We ran DFT-r2SCAN on CrPd3 (space group Pm-3m) (on the lattice of CrRh3) (remark: without LO-TO splitting) and found that its highest Γ-point phonon frequency is 264 1/cm.
We ran DFT-r2SCAN on hcp Al (space group P63/mmc) (+0.8% uniaxial strain along [0001]) and found that its average transverse strain is -0.076 %.
We ran B3LYP on zinc silicon phosphide (ZnSiP2) (space group P-4m2, No. 115) and found that its highest Gamma-point phonon wavenumber of the calculated cell is 503.4 1/cm.
We ran r²SCAN+D4+SOC on Sr2Ca2SbBiO (space group I4mm, No. 107) (uniaxial strain ∥ [001]: +1%) and found that its V/N is 28.1 Å³/atom.
When Ca2SnSe4 (space group Pbam, No. 55) is calculated with vdW-DF-cx, the formation enthalpy is -1.32 eV/atom.
When Pt7Al (space group Fm-3m, No. 225) (in the unit cell of Ir7Al) is calculated with r²SCAN+rVV10 (remark: doubtful), the D(E) averaged from about 0.2 eV below to about 0.2 eV above EF is 0.939 states/eV per atom.
When strontium metaphosphate (SrP2O6) (space group C2/m, No. 12) is calculated with DFT-PBEsol, the conduction-band effective mass is 0.48 m0.
When Sr2PdZnN (space group P4/mmm, No. 123) is calculated with MS-B86bl, the V/N is 22.2 Å³/atom.
We ran AM05 on Cs6H4IBr (space group C2/m) (remark: doubtful) and found that its hole effective mass (harmonic mean over directions) is 1.377 m0.
When ordered Ga1.5Al1.5NAs2 (space group P3m1, No. 156) is calculated with DFT-PBEsol, the C44 is 35.19 GPa, the isotropic Poisson ratio (VRH) is 0.330, the Vickers hardness predicted by an empirical model is 4.777 GPa, the aggregate compressional wave velocity VP is 5.226 km s⁻¹, the transverse sound velocity vt of the polycrystalline aggregate is 2.630 km s⁻¹ and the θD^el is 330.9 K.
When HfPt3S8 (space group P-3m1, No. 164) is calculated with HSE06+D3(BJ), the V/N is 18.1 Å³/atom.
When ZrTiSnSe6 (space group P3m1) (+1.5% uniaxial strain along [0001], other dimensions held) is calculated with DFT (LDA), the theoretical band gap is 0.00 eV.